DFT results

| Formula | Space group | Case | Method | Remark | Surface energy [J/m²] |
|---|---|---|---|---|---|
| RhTeS2(11-20) | R-3m, rhombohedral | thickness t = 3.5 Å | HSE06 | doubtful: it includes the strain energy of another functional's geometry | 0.56 |
| Ba2BiNbO6 | C2/m | (010) surface, 6.0 Å film | PBEsol | - | 0.48 |
| PbCd2SeTe2(010) | Cm, monoclinic | thickness t = 9.0 Å | r2SCAN+SOC | doubtful: it includes the strain energy of another functional's geometry | 0.23 |
| MgZrIrAl | F-43m | (110) surface, 9.0 Å film | LDA | doubtful: it includes the strain energy of another functional's geometry | 1.80 |
| BaIn4Sb2(010) | C2/m, monoclinic | thickness t = 10.2 Å | PET-MAD-S 1.6 (machine-learned potential) | - | 0.36 |
| MgY2Cu2 | P4/mbm | (100) surface, 7.6 Å film | PET-OMAD-S (machine-learned potential) | - | 1.20 |
| GaAl4N5(100) | I-4, tetragonal | thickness t = 7.0 Å | r2SCAN | - | 4.37 |
| Ni8Cu(110) | I4/mmm, tetragonal | thickness t = 20.8 Å | PET-OMat-S (machine-learned potential) | - | 2.47 |
| SrAg2GaSn | Imm2 | (010) surface, 9.0 Å film | HSE06 | doubtful: it includes the strain energy of another functional's geometry | 0.75 |
| InBiSe2 | R-3m | (10-10) surface, 11.0 Å film | PBEsol | - | 0.42 |
| MgY2Ga2(100) | P4/mbm, tetragonal | thickness t = 3.7 Å | PBEsol | - | 1.40 |
| Ba2Pt2Al(11-20) | R-3m, rhombohedral | thickness t = 4.4 Å | PET-MAD-S 1.6 (machine-learned potential) | - | 0.67 |